copper selenate [P21/m, no. 11] by r2SCAN → root-mean-square displacement of Cu along one axis at 298 K 0.095 Å, root-mean-square displacement of Se along one axis at 298 K 0.080 Å, root-mean-square displacement of O along one axis at 298 K 0.104 Å
Ba2Sr2Fe4O11 [Cmmm, no. 65] by r2SCAN+U → phonon band centre 282 cm⁻¹, Debye temperature θD from the average phonon frequency 541 K, largest frequency gap in the phonon band structure 0 cm⁻¹, ZPE 52.4 meV atom⁻¹, specific heat at constant volume at 298 K 0.470 J g⁻¹ K⁻¹